Simulation summary

## Mg<sub>4</sub>Rh<sub>3</sub>Ag (0001) surface (R-3m)
BEEF-vdW, on RPBE's structures results
BEEF-vdW oxygen adsorption energy E<sub>ads</sub>: -0.65 eV
OOH adsorption energy (BEEF-vdW): 2.70 eV
oxygen adsorption energy minus OOH adsorption energy calculated with the BEEF-vdW functional: -3.35 eV

## Ca<sub>3</sub>Y<sub>4</sub>S<sub>8</sub> (C2/m)
r2SCAN meta-GGA results
bulk modulus K: 69 GPa

## ZrOsBe4 (F-43m), (110) surface
r2SCAN meta-GGA results
E<sub>surf</sub>: 2.72 J m-2

## Ca<sub>2</sub>Pd<sub>6</sub>Sb (Fm-3m)
r2SCAN meta-GGA results
magnetic moment: 0.00 Bohr magnetons per atom

## MoMn2P12 (C2/c)
r2SCAN+rVV10 results
magnetic moment: 0.00 Bohr magnetons per atom

## ScZr<sub>5</sub>N<sub>6</sub> (C2/m), dilute-limit Pd incorporation
GGA-PBEsol results
ΔH<sub>sol</sub>(Pd): 2.00 eV
Pd dissolution enthalpy under solute-saturated conditions: 2.21 eV
ΔV<sub>rel</sub>(Pd): 2.4 Å3

## TlNd<sub>3</sub>Te<sub>2</sub> (C2/m)
r2SCAN meta-GGA results
E<sub>f</sub>: -1.33 eV atom⁻¹

## MnCo<sub>8</sub> (I4/mmm), face: (0 0 1)
r2SCAN meta-GGA results
⟨γ⟩_Wulff: 2.44 J m-2
area fraction of the dominant facet family in the Wulff shape: 33 %
flatness of the Wulff polyhedron: 1
degree of elongation of the equilibrium particle shape: 1.01
sphericity of the equilibrium crystal shape: 0.96
E<sub>form</sub> (5 nm NP): 0.205 eV atom⁻¹

## CsFe(SO<sub>4</sub>)<sub>2</sub> (P-3)
derived from the filling of voids (a learned potential's choice of filling) results
gravimetric capacity when filled with Li: 69 mAh/g

## Ti<sub>4</sub>CN<sub>3</sub> (0001) surface (R-3m), sites: 1
RPA, on RPBE's structures results
E<sub>ads</sub>^RPA(CO): -1.99 eV

## D019 ZrNi<sub>3</sub> (20-21) surface (P6<sub>3</sub>/mmc), no spin
r2SCAN meta-GGA results
E<sub>surf</sub>: 2.38 J m-2

## Sr<sub>7</sub>MgTa<sub>32</sub>O<sub>88</sub> (P312)
HSE06 hybrid DFT results
calculated E<sub>g</sub> (with SOC): 4.90 eV